At the PBEsol on r²SCAN geometries level, Hf_Pt at the (111) intrinsic stacking fault in platinum (Pt) (Fm-3m) (remark: not checked against measurements) shows a segregation energy at the site closest to the fault plane (negative = bound) of -0.135 eV and a minimum segregation energy among sites near the fault, negative if attractive of -0.127 eV.